| compound | space group | case | method | remark | result |
|---|---|---|---|---|---|
| Al3Ru2 | I4/mmm, #139 | off-center substitutional O at the Ru site | RPBE | not checked against measurements | E_f − E_f,min for O sites, Ru-rich limit bounded by zero native defect formation energy 0.52 eV; E_f − E_f,min for O sites, Al-rich limit bounded by zero native defect formation energy 0.00 eV; formation energy relative to the most stable O site, at the midpoint of the chemical potential range 0.00 eV |
| gas-phase dissociative ionization e⁻ + PMe2(NHMe) → PMe(NHMe) + CH3⁺ + 2 e⁻ | - | - | PBE0-D3(BJ)//ωB97X-D3(BJ) | not checked against measurements | thermodynamic energy threshold E_thr at 0 K 12.83 eV |
| product complex of the gas-phase ligand exchange Ir(acac)(CO)2 + AlH(CH3)2 → IrH(CO)2 + Al(acac)(CH3)2 | - | singlet; acac: acetylacetonate | ωB97X-D3(BJ) | - | Al–O separation for the bond created by the reaction 1.87 Å; MBO(Al–O) for the bond formed during the reaction 1.27 |
| a-InGaZnO4 at a low density of 5.53 g/cm³ | - | Ga atom (bonded to 4 O; 3.25 Å from the defect) at interstitial H (charge -1; as H on metal; nearest metals In at 1.8 Å, In at 2.3 Å, Ga at 3.2 Å, Zn at 3.5 Å and Ga at 3.5 Å) | DFT (r2SCAN) | not checked against measurements; a learned potential made the glass; usually not the lowest form at this charge; without the cell's charged background, about 0.2 eV higher per unit of positive charge; with the core hole its sign may differ | Ga 1s XPS binding energy shift (initial-state approximation) referenced to the mean of all Ga sites in the defect-free film -0.28 eV; initial-state Ga 1s core-level shift (CLS) from the same atom's binding energy in the pristine structure -0.13 eV |
| decomposition of adsorbed Al(CH3)2ClI to adsorbed Al(CH3)ClI and adsorbed CH3 on Al-terminated θ-CuAl2(001) | - | - | RPBE//rev-vdW-DF2 | this method puts whole depositions too far uphill | reaction energy at infinite separation of the adsorbed species -0.30 eV |
| 4H-SiC | P63mc | interstitial C, 4H polytype, charge 0, spin 1, about Cs symmetry, nucleus: C with 4 Si at 1.85 to 1.91 Å, 3.75 Å from the atom with the most spin, mean of 4 alike | hybrid DFT (HSE06) | - | ¹³C Fermi contact term a 17.3 MHz; ¹³C anisotropic hyperfine parameter b (A∥ = a + 2b) 1.57 MHz; net spin within the atom's Voronoi cell 0.032 electrons; Ns↑ − Ns↓ in the atom's PAW sphere 0.005 electrons; local p-channel spin population (PAW-sphere projection) 0.013 electrons |
| CO2 adsorbed on a free monolayer of h-BN | - | coverage 0.74 per nm², intact | HSE06-D3//r2SCAN+rVV10 | not checked against measurements | adsorbate binding energy Eb (more negative = stronger binding) -0.16 eV |
| hydroxylated monoclinic HfO2(-111), with 2.3 terminal OH and 2.3 bridging OH per nm² | - | band of the bend of OH bonded to two Hf (the higher in wavenumber of 2 such; one mode per cell) at the reacting site after the step O-H* + O-HfCl3* → (O)2HfCl2* + HCl (earlier: HfCl4 binds at O-H and loses Cl as HCl), 1.3 nm² cell | rev-vdW-DF2 | not checked against measurements; the product may have lower forms | IIR per cell (E ⊥ surface) 1.0 km/mol |
| SiH2 adsorbed on Si(100)-(2×1), with one Cl on each dimer atom | - | coverage 0.85 per nm², intact | RPBE-D3//r2SCAN+rVV10 | not checked against measurements; at best metastable, as a reacted form is lower in r2SCAN+rVV10 | adsorbate binding energy Eb (more negative = stronger binding) -0.63 eV |
| β-ZrSi | Cmcm | - | hybrid DFT (HSE06) | not checked against measurements | ρλ along the a axis at constant λ 26.7 ×10⁻¹⁶ Ω m²; product of bulk resistivity and electron mean free path for current along b, with constant mean free path 24.2 ×10⁻¹⁶ Ω m²; c-axis ρ₀λ figure of merit in the constant-mean-free-path approximation 21.3 ×10⁻¹⁶ Ω m²; orientation-averaged ρ₀λ figure of merit in the constant-mean-free-path approximation 23.9 ×10⁻¹⁶ Ω m² |
| SiH3(NMe2) adsorbed on fluorinated monoclinic ZrO2(-111), with 18.0 F per nm² | - | molecularly adsorbed at 0.75 per nm² | r2SCAN+rVV10 | the surface is metastable, as it has a lower form; a bond of the surface opens | net QTAIM charge of the adsorbate 0.20 e; adsorption-induced change in vacuum level, ΔE_vac -1.09 eV |
| copper (Cu) | Fm-3m, #225 | self-supporting film (orientation (111), thickness 0.21 nm), 1 monolayer | RPBE on rescaled r2SCAN geometries | not checked against measurements | per-atom excess energy E_exc vs. bulk (0 K) 0.661 eV per atom; excess energy per unit nominal surface area at 0 K 0.91 J/m2 |
| non-crystalline In–Ga–Zn oxide with [In]:[Ga]:[Zn] = 5:1:6 | - | In atom (bonded to 5 O; 3.97 Å from the defect) at an O vacancy holding one H (charge -1; as H on metal; the missing O was bonded to 1 In, 1 Ga and 2 Zn; nearest metals Zn at 1.9 Å, Ga at 1.9 Å, In at 2.2 Å, Zn at 2.3 Å and Zn at 3.4 Å) | HSE06 on r2SCAN geometries | such values missed their lab check, which had only other elements; a learned potential made the glass; it may ionize in a larger cell; metals trap two of the electrons, and in HSE06 such forms are almost never as stable as charge +1; the sign means little, as η is near 1 | ¹¹⁵In quadrupolar coupling constant C_Q 149 MHz |
| ZrAl | Cmcm | interstitial Cl | DFT (r2SCAN) | not checked against measurements | E_f − E_f,min for Cl sites, Zr-rich limit bounded by zero native defect formation energy 1.40 eV; E_f − E_f,min for Cl sites, Al-rich limit bounded by zero native defect formation energy 0.06 eV; formation energy relative to the most stable Cl site, at the midpoint of the chemical potential range 0.73 eV |
| attack of two HF molecules in water that cleaves the Si–O bond of Si(OSiH3)2(OH)-OSiH3 (a molecular model of SiO2) | - | associative mechanism, 3 additional explicit waters, preformed etchant complex at 1 mol/L | ωB97M-V/SMD//B3LYP-D4 | this method missed its lab check | in vacuo electronic energy contribution to the free energy of activation at 25 °C -16.3 kJ mol⁻¹; solvation part of ΔG_act (continuum model, T = 25 °C) 2.0 kJ mol⁻¹; ΔZPE‡ at 25 °C 14.9 kJ mol⁻¹; thermal contribution to the activation enthalpy (excluding zero-point energy) at 25 °C -3.9 kJ mol⁻¹; −TΔS contribution to ΔG‡ at 25 °C 66.7 kJ mol⁻¹ |
| e + GaH2Cl → H + GaHCl+ + 2e (dissociative ionization, gas phase) | - | - | B2GP-PLYP-D3(BJ)//ωB97X-D3(BJ) | not checked against measurements | thermodynamic energy threshold E_thr at 0 K 10.74 eV |
| N on O's site in amorphous Ga-Zn oxide (Ga:Zn = 2:1) | - | at an O site originally bonded to Ga at 1.85 Å, Ga at 1.90 Å, Ga at 1.90 Å | DFT (r2SCAN) | a learned potential made the glass; not checked against measurements, and a related check on crystals missed; the RPA puts such levels lower in energy; one site in one model | Ec − ε(1+/1−) 1.28 eV |
| the reaction Mo((CH3)3CN)* → Mo* + (CH3)3CN* on Mo/N-terminated β-Mo2N(001) | - | - | harmonic transition-state theory on optB88-vdW//rev-vdW-DF2 | the same calculation in rev-vdW-DF2 missed its lab check on barriers; the program warned about an electronic state; the barrier may be too low, as DFT didn't follow the whole path | log10 of the forward rate constant in s⁻¹ at 200 °C 2.4; log10 of the forward rate constant in s⁻¹ at 300 °C 4.3; log10 of the forward rate constant in s⁻¹ at 400 °C 5.6 |
| the gas-phase dissociative ionization e⁻ + CH3CF=CH2 → CH3CFCH⁺ + H + 2 e⁻ | - | parent molecule: 2-fluoropropene | ωB97M-V//ωB97X-D3(BJ) | - | thermodynamic energy threshold E_thr at 0 K 13.80 eV |
| H3PO4-mediated B–N bond hydrolysis in B(OH)2–NHSiH3 (SiBN cluster model) in water | - | associative pathway, 3 additional explicit waters, etchant concentration 1 mol/L | ωB97M-V/SMD//B3LYP-D4 | this method missed its lab check | reactant complex (RC) electronic energy relative to infinitely separated reactants -35.9 kJ mol⁻¹; electronic energy of TS1 (B–O bond formation) relative to the isolated reactants -6.8 kJ mol⁻¹; electronic energy change from the separated reactants to the first intermediate (adduct) -41.7 kJ mol⁻¹; Eel(TS2, H transfer) − Eel(separated reactants) -39.9 kJ mol⁻¹; E_elec rel. to isolated reactants (2nd intermediate, adduct) -48.8 kJ mol⁻¹; E_elec(TS3, B–N cleavage) − ΣE_elec(isolated reactants) -30.6 kJ mol⁻¹ |
| a shorted capacitor of wurtzite AlN (0001) between Al(111) electrodes | - | 8 cation planes thick, fcc Al strained to fit the film, abrupt single-domain model | TASK on r2SCAN+rVV10 geometries | the same calculation in HSE06 missed its lab check; an electrode reconstructed | electron SBH at the interface on the tail side of the polarization vector 2.99 eV; electron injection barrier at the electrode to which the polarization points 3.14 eV; hole injection barrier at the electrode from which the polarization points away 3.03 eV; hole barrier Φh at the interface with positive bound polarization charge 2.88 eV |
| Si0.5Ge0.5(100)-(2×1), with one H on each dimer atom | - | band of the umbrella of CH3 bonded to N (mixed with the antisymmetric deformation of CH3 bonded to N; 7 modes per cell) at the reacting site after the step Si-H* + Hf(NMe2)4 → Si-Hf(NMe2)3* + HNMe2, 1.2 nm² cell | r2SCAN+rVV10 | one random arrangement of the alloy; the product may have lower forms | band composition (share of the assigned motion) 80 % |
| unsaturated bond on Si coordinated by two Si atoms and one O atom close to where the HfO2/SiO2 film meets the Si(001) surface (model 2) | - | depth 0.6 Å in the Si, lower (001) face against SiO2, interface 4 | TASK | one site in one model; shallow levels aren't counted | ground-state charge state in the p-type limit (EF at the Si VBM) 0.00 e; stable charge state at the Si CBM -1 e |
| non-crystalline In–Ga–Zn oxide with [In]:[Ga]:[Zn] = 5:1:3 | - | hydroxyl's O at interstitial H (charge +1) | LAK ΔSCF on r2SCAN geometries | a learned potential made the glass; some sites aren't minima in HSE06; some sites include a lasting rearrangement of the glass | site-to-site variation (1σ) in the O 1s core-level shift across 16 sites 0.42 eV |
| rutile TiO2 with 1 Ga for Ti and 1 Ta for Ti in 16 formula units | - | lowest arrangement found, stress-free, space group Fmmm, the ideal rutile cell's axes a ≤ b, single domain at 0 K and fixed strain | DFT (LDA) | the same calculation in r2SCAN+rVV10 missed its lab check; functionals disagree over twofold along one direction; undoped rutile TiO2 comes out much too soft | smallest eigenvalue of the static dielectric tensor 177; median eigenvalue of the static permittivity tensor εs 206; largest eigenvalue of the static dielectric tensor 253 |
| hexafluoroacetylacetone (enol) adsorbed on bare CoSi2(111), ending in a Si-Co-Si trilayer | - | molecularly adsorbed at 0.91 per nm² | rev-vdW-DF2 | - | shortest interfacial O-Si bond, adsorbate O to substrate Si 1.73 Å |
| Pt(001)/P4mm-BaTiO3(001)/Pt(001) junction in short circuit | - | 13 cation planes thick, ending in BaO, fcc Pt strained to fit the film, abrupt single-domain model, at the interface that the polarization points toward | r2SCAN+rVV10 | not checked against measurements | areal density of Ba(film)–Pt(electrode) contacts 31.8 per nm²; closest Ba(film)···Pt(electrode) contact 3.14 Å; mean interfacial bond length between film Ba and electrode Pt 3.98 Å |
| Ni in place of one Si atom 0.3 Å below the Ni/Si-terminated NiSi(111) surface | - | b < a < c setting, Ni relaxes off-site | r2SCAN+rVV10 on rescaled rev-vdW-DF2 geometries | the same calculation in rev-vdW-DF2 missed its lab check on pure metals | substitution energy E_sub (Ni from FM bulk Ni, Si to bulk Si) 1.07 eV; segregation energy E_seg with respect to the same type of site at a depth of 4.9 Å (negative if this site is favoured) -0.51 eV |
| gaseous YOBr | - | name: bromooxoyttrium | ωB97M-V without VV10//ωB97X-D3(BJ) | - | dipole moment 7.29 D |
| reaction AlH3Br(a) → AlH3(a) + Br(a) on Al-terminated γ-TiAl(110) | - | - | rev-vdW-DF2 | this method puts whole depositions too far uphill; a bond is so stretched that an adsorbate may be little more than its pieces | reaction energy at infinite separation of the adsorbed species 0.54 eV |
| a shorted capacitor of polar (Pca21) HfO2 (111) between N-ended MoN(0001) electrodes | - | 6 cation planes thick, NiAs-type MoN strained to fit the film, abrupt single-domain model, polarization counted from cubic fluorite | PBEsol with a finer k-mesh on r2SCAN+rVV10 geometries | the same calculation in r2SCAN+rVV10 missed its lab check; the electrode is strained by up to 5.9%; an electrode reconstructed; includes any change in the interface's bonding | electron barrier with polarization pointing away from the electrode minus that with it pointing toward the electrode 0.18 eV |
| anatase TiO2 co-doped with 1 Al and 1 Sb on Ti sites per 16 formula units | - | fully optimized lattice, most stable atomic arrangement found | r2SCAN+rVV10 | this method missed its lab check; these methods wrongly put other TiO2 phases below rutile | energy with the rutile phase taken as zero 35.7 meV per formula unit |